Calculated properties

[harmonic transition-state theory on r2SCAN+rVV10//rev-vdW-DF2] Rh(CH2CHCH2)_ad → Rh(CH2CHCH)_ad + H_ad on RhSi(011) (MnP-type, Si-terminated, axes b < a < c) (remark: the same calculation in rev-vdW-DF2 missed its lab check on barriers; the barrier may be too low, as DFT didn't follow the whole path): 200 °C forward rate constant, log10(k/s⁻¹) = 0.5, 300 °C forward rate constant, log10(k/s⁻¹) = 2.6, 400 °C forward rate constant, log10(k/s⁻¹) = 4.1, log10 of the reverse rate constant in s⁻¹ at 300 °C, per site at unit coverages = 7.9
[harmonic transition-state theory on RPBE//rev-vdW-DF2] the reaction SiClOC(CH3)(CHC(CH3)(O))* → acac* + SiCl* on Co/Si-terminated CoSi(100), acac: acetylacetonate (remark: the saddle has no imaginary mode on a rigid slab): 200 °C forward rate constant, log10(k/s⁻¹) = 9.0, 300 °C forward rate constant, log10(k/s⁻¹) = 9.8, 400 °C forward rate constant, log10(k/s⁻¹) = 10.3, log10 of the reverse rate constant in s⁻¹ at 300 °C, per site at unit coverages = 10.3
[harmonic transition-state theory on r2SCAN+rVV10//rev-vdW-DF2] dissociation of adsorbed Ti(CH3)2 into adsorbed Ti(CH3) and CH3 on the Si-terminated C54 TiSi2(111) surface (remark: the same calculation in rev-vdW-DF2 missed its lab check on barriers; the saddle is mainly another motion than the bond's breaking): 200 °C forward rate constant, log10(k/s⁻¹) = 7.5, 300 °C forward rate constant, log10(k/s⁻¹) = 8.5, 400 °C forward rate constant, log10(k/s⁻¹) = 9.2, log10 of the reverse rate constant in s⁻¹ at 300 °C, per site at unit coverages = 4.4
[harmonic transition-state theory on rev-vdW-DF2] CH2C(C)C(C)CH2O* + O* -> CH2C(C)C(C)CHO* + OH* on Ru (0001) (remark: this method missed its lab check on barriers): 200 °C forward rate constant per site at unit coverages, log10(k/s⁻¹) = -4.3, 300 °C forward rate constant per site at unit coverages, log10(k/s⁻¹) = -1.2, 400 °C forward rate constant per site at unit coverages, log10(k/s⁻¹) = 1.0, log10 of the reverse rate constant in s⁻¹ at 300 °C, per site at unit coverages = 1.8
[harmonic transition-state theory on RPBE//rev-vdW-DF2] reaction NiH(tmeda)Cl* + H* → Ni(tmeda)Cl* + H2* on Al/Ni-terminated NiAl(110), tmeda: tetramethylethylenediamine (remark: only an estimate, as no saddle converged; further bonds break past the saddle): 200 °C forward rate constant per site at unit coverages, log10(k/s⁻¹) = 2.0, 300 °C forward rate constant per site at unit coverages, log10(k/s⁻¹) = 4.2, 400 °C forward rate constant per site at unit coverages, log10(k/s⁻¹) = 5.7, log10 of the reverse rate constant in s⁻¹ at 300 °C, per site at unit coverages = 6.5
[harmonic transition-state theory on optB88-vdW//rev-vdW-DF2] SiClN(C(CH3)(NCH3))(CH3)(a) fragmentation to SiN(C(CH3)(NCH3))(CH3)(a) + Cl(a) on (111)-oriented NiSi2 with a terminating layer of Si (remark: the same calculation in rev-vdW-DF2 missed its lab check on barriers): 200 °C forward rate constant, log10(k/s⁻¹) = 6.0, 300 °C forward rate constant, log10(k/s⁻¹) = 7.1, 400 °C forward rate constant, log10(k/s⁻¹) = 7.8, log10 of the reverse rate constant in s⁻¹ at 300 °C, per site at unit coverages = 6.6
[harmonic transition-state theory on optB88-vdW//rev-vdW-DF2] reaction NiCp2* + H* → Ni(Cp)* + CpH* on Ni/Si-terminated NiSi(111) (remark: the same calculation in rev-vdW-DF2 missed its lab check on barriers; the surface itself rearranges; the saddle is only one stage's, and another may be higher; DFT didn't follow the whole path): 200 °C forward rate constant per site at unit coverages, log10(k/s⁻¹) = -6.1, 300 °C forward rate constant per site at unit coverages, log10(k/s⁻¹) = -2.8, 400 °C forward rate constant per site at unit coverages, log10(k/s⁻¹) = -0.5, log10 of the reverse rate constant in s⁻¹ at 300 °C, per site at unit coverages = -20.2
[harmonic transition-state theory on optB88-vdW//rev-vdW-DF2] reaction C2* → 2 C* on Al-terminated θ-CuAl2(001) (remark: the same calculation in rev-vdW-DF2 missed its lab check on barriers; the saddle has no imaginary mode on a rigid slab): 200 °C forward rate constant, log10(k/s⁻¹) = -7.1, 300 °C forward rate constant, log10(k/s⁻¹) = -3.6, 400 °C forward rate constant, log10(k/s⁻¹) = -1.0, log10 of the reverse rate constant in s⁻¹ at 300 °C, per site at unit coverages = -2.4
[harmonic transition-state theory on r2SCAN+rVV10//rev-vdW-DF2] the reaction CH3CH2CH2* → CH3CHCH2* + H* on Ir(211) (remark: the same calculation in rev-vdW-DF2 missed its lab check on barriers): 200 °C forward rate constant, log10(k/s⁻¹) = 11.9, 300 °C forward rate constant, log10(k/s⁻¹) = 12.1, 400 °C forward rate constant, log10(k/s⁻¹) = 12.2, log10 of the reverse rate constant in s⁻¹ at 300 °C, per site at unit coverages = 4.3
[harmonic transition-state theory on r2SCAN+rVV10//rev-vdW-DF2] elementary step Mo(CH3)Cl2* + * → MoCl2* + CH3* on Mo(110) (remark: the same calculation in rev-vdW-DF2 missed its lab check on barriers): 200 °C forward rate constant, log10(k/s⁻¹) = 12.3, 300 °C forward rate constant, log10(k/s⁻¹) = 12.4, 400 °C forward rate constant, log10(k/s⁻¹) = 12.4, log10 of the reverse rate constant in s⁻¹ at 300 °C, per site at unit coverages = 6.2
[harmonic transition-state theory on rev-vdW-DF2] Al(C2H5)3F* + RhF5* -> Al(C2H5)2F* + Rh(C2H5)F5* on Al/Rh-terminated RhAl (110) (remark: this method missed its lab check on barriers; a bond is so stretched that an adsorbate may be little more than its pieces; the barrier may be far too high, as the path may not begin at the reactant's lowest pose; the path may not begin at the reactant's pose; only an estimate, as no saddle converged; a reactant or product has no intact minimum): 200 °C forward rate constant per site at unit coverages, log10(k/s⁻¹) = -8.2, 300 °C forward rate constant per site at unit coverages, log10(k/s⁻¹) = -4.5, 400 °C forward rate constant per site at unit coverages, log10(k/s⁻¹) = -1.8
[harmonic transition-state theory on RPBE//rev-vdW-DF2] C2H4* + O* -> CH2CH* + OH* on Rh (111): 200 °C forward rate constant per site at unit coverages, log10(k/s⁻¹) = -2.5, 300 °C forward rate constant per site at unit coverages, log10(k/s⁻¹) = 0.2, 400 °C forward rate constant per site at unit coverages, log10(k/s⁻¹) = 2.0, log10 of the reverse rate constant in s⁻¹ at 300 °C, per site at unit coverages = 3.6